Simulation summary

crystal & system & functional & remark & gas insertion energy E_ins (w.r.t. the free gas, negative for binding) [eV] \\
\hline
phosphosilicate glass (PSG) with P:Si = 1:8 (Si₃₂P₄O₇₄ model) & one He atom, guest in the most stable position of one cell, its centre 3.04 Å from the nearest atom of the empty glass, nearest guest–host pair He–O at 3.05 Å & PBE0-D3(BJ) on r2SCAN+rVV10 geometries & not checked against measurements; the glass is a bond-switching model & -0.05 \\